r2SCAN run on Au2 Cu1 Pd5 (space group No. 55) finished: density of states within about 0.4 eV of the Fermi energy = 0.981 states/eV per atom
r2SCAN run on Ag1 Mo5 Nb1 Pt1 (space group No. 25), In-for-Ag substitution, 1 in 4 finished: density of states within about 0.4 eV of the Fermi energy = 0.945 states/eV per atom
r²SCAN+SOC run on W2RuPt (space group I4/mmm), neutral Pt vacancy, 32-atom cell finished: density of states within about 0.4 eV of the Fermi energy = 0.537 states/eV per atom
HSE06 run on Al4 Mo1 Nb1 Ni2 (space group No. 115), neutral Mo antisite on the Al site (next to 4 Al, 2 Mo, 2 Nb and 4 Ni), 32-atom cell finished: density of states within about 0.4 eV of the Fermi energy = 0.606 states/eV per atom
LDA run on Ga1 Mg1 Zn1 (space group No. 12), neutral Ga vacancy, 24-atom cell (remark: doubtful: a label or description may not fit the structure that was computed) finished: density of states within about 0.4 eV of the Fermi energy = 0.301 states/eV per atom
PBEsol run on Zr4AuIn3 (space group P4/mmm), Na substituting for Zr (next to 8 In and 4 Zr), 1 in 16 finished: density of states within about 0.4 eV of the Fermi energy = 0.669 states/eV per atom
vdW-DF3-opt2 run on P3 S1 Sc4 (space group No. 65) finished: density of states within about 0.4 eV of the Fermi energy = 0.243 states/eV per atom
HSE06 run on Au1 Ba2 Sr1 (space group No. 123), neutral Au vacancy, 32-atom cell finished: density of states within about 0.4 eV of the Fermi energy = 0.922 states/eV per atom
LDA+SOC run on Ti1 Zr8 (space group No. 191) finished: density of states within about 0.4 eV of the Fermi energy = 1.165 states/eV per atom
vdW-DF2 run on As2 Bi3 La6 Sb1 (space group No. 2) finished: density of states within about 0.4 eV of the Fermi energy = 0.189 states/eV per atom
MS0 run on Hf1 Rh1 Sc1 Zn1 (space group No. 99), In-for-Zn substitution, 1 in 8 finished: density of states within about 0.4 eV of the Fermi energy = 0.603 states/eV per atom
HISS run on In3 Pd13 (space group No. 38), neutral Pd vacancy (site 2 of 7), 32-atom cell finished: density of states within about 0.4 eV of the Fermi energy = 0.375 states/eV per atom